tetragonal Cu₄Al(100) surface (I4/m, #87), 8.6 Å slab by N12 (remark: doubtful: it includes the strain energy of another functional's geometry) => specific surface energy 1.8 J/m²
WTiO4 (P21), (001) surface, 5.1 Å film by r2SCAN+rVV10 => specific surface energy 1.8 J/m²
monoclinic Pd₈SbP₂(100) surface (C2/m, #12), 10.6 Å slab by LDA (remark: doubtful: it includes the strain energy of another functional's geometry) => specific surface energy 1.6 J/m²
RbCuFCl2 (I4/mcm), (100) surface, 10.9 Å film by LDA (remark: doubtful: it includes the strain energy of another functional's geometry) => specific surface energy 0.3 J/m²
Ag2V3S6Te (P-62m), (10-10) surface, 14.1 Å film by LDA (remark: doubtful: it includes the strain energy of another functional's geometry) => specific surface energy 1.3 J/m²
rhombohedral Hf₆AlN(112̄0) surface (R3̄, #148), 12.4 Å slab by r²SCAN => specific surface energy 2.2 J/m²
L12 VIr₃(311) surface, 6.9 Å slab by HSE06 (remark: doubtful: it includes the strain energy of another functional's geometry) => specific surface energy 3.6 J/m²
trigonal La₂PdAl₆(101̄0) surface (P3̄m1, #164), 10.5 Å slab by r²SCAN => specific surface energy 0.9 J/m²
orthorhombic Ag₂GeTe₃(010) surface (Imm2, #44), 13.1 Å slab by HSE06 (remark: doubtful: it includes the strain energy of another functional's geometry) => specific surface energy 0.2 J/m²
rhombohedral CaZrP₂(112̄0) surface (R3m, #160), 7.6 Å slab by SOGGA (remark: doubtful: it includes the strain energy of another functional's geometry) => specific surface energy 1.2 J/m²
trigonal LiGeBiTe₃(112̄0) surface (P3m1, #156), 4.3 Å slab by PBEsol => specific surface energy 0.3 J/m²
cubic WCrFeAl(110) surface (F4̄3m, #216), 6.2 Å slab by HSE06 (remark: doubtful: it includes the strain energy of another functional's geometry) => specific surface energy 1.5 J/m²
laurionite-type HPbOI(010) surface, 8.3 Å slab by vdW-DF-C09 (remark: doubtful: it includes the strain energy of another functional's geometry) => specific surface energy 0.5 J/m²
hexagonal TaMoSi(101̄0) surface (P6̄2m, #189), 17.9 Å slab by PBEsol => specific surface energy 3.0 J/m²
rhombohedral CsICl₆(112̄0) surface (R3̄m, #166), 20.0 Å slab by mBEEF (remark: doubtful: it includes the strain energy of another functional's geometry) => specific surface energy 0.1 J/m²
V5S4 (I4/m), (101) surface, 8.8 Å film by HISS (remark: doubtful: it includes the strain energy of another functional's geometry) => specific surface energy 1.6 J/m²
cubic Cs₂KRhF₆(110) surface (Fm3̄m, #225), 6.4 Å slab by SevenNet-l3i5 (machine-learned potential) => specific surface energy 0.3 J/m²
tetragonal Sc₃CoCu₂(110) surface (P4/mmm, #123), 8.9 Å slab by PET-OMat-S (machine-learned potential) => specific surface energy 1.2 J/m²
orthorhombic strontium orthogermanate(010) surface (Fddd, #70), 7.8 Å slab by MACE-MPA-0 (machine-learned potential) => specific surface energy 1.0 J/m²
tetragonal HoRu₂Si₂(100) surface (I4/mmm, #139), 4.1 Å slab by PET-OMat-S (machine-learned potential) => specific surface energy 2.1 J/m²
trigonal ordered Mg₀.₂₅Cd₀.₇₅S₀.₇₅Se₀.₂₅(112̄0) surface (P3m1, #156), 8.3 Å slab by MACE-MPA-0 (machine-learned potential) => specific surface energy 0.3 J/m²
Ca2Ir2GaAl (C2/c), (001) surface, 8.3 Å film by r²SCAN => specific surface energy 1.2 J/m²
orthorhombic Ti₃GeC(110) surface (Cmcm, #63), 12.1 Å slab by HSEsol (remark: doubtful: it includes the strain energy of another functional's geometry) => specific surface energy 2.9 J/m²
tetragonal BaSr₂Fe₂O₆(101) surface (I4/mmm, #139), 3.8 Å slab by rigid-ion Morse (force field) (remark: not the ground state) => specific surface energy 1.1 J/m²
hexagonal TaCrAlC(112̄0) surface (P6̄m2, #187), 7.4 Å slab by r2SCAN+rVV10 => specific surface energy 2.9 J/m²
tetragonal AlZrTaO₆(100) surface (P4₂nm, #102), 7.0 Å slab by r²SCAN => specific surface energy 1.4 J/m²
tetragonal TaAu₅(110) surface (P4/mmm, #123), 8.2 Å slab by PET-OMAD-S (machine-learned potential) => specific surface energy 1.5 J/m²
hexagonal ordered Ba₀.₅Ca₀.₅Ni₂Ge(112̄0) surface (P6̄m2, #187), 6.1 Å slab by r2SCAN+rVV10 (remark: doubtful: it includes the strain energy of another functional's geometry) => specific surface energy 1.4 J/m²
monoclinic Hf₄Zr₂CN₅(010) surface (C2/m, #12), 9.6 Å slab by PET-OMat-S (machine-learned potential) => specific surface energy 2.3 J/m²
MgTe (Pmmn), (010) surface, 21.0 Å film by LDA (remark: doubtful: it includes the strain energy of another functional's geometry) => specific surface energy 0.3 J/m²
Hf2TiCrN4 (I-4m2), (100) surface, 8.8 Å film by r²SCAN => specific surface energy 1.3 J/m²
rhombohedral Sc₂SiS(112̄0) surface (R3̄m, #166), 3.7 Å slab by r2SCAN+rVV10 => specific surface energy 1.4 J/m²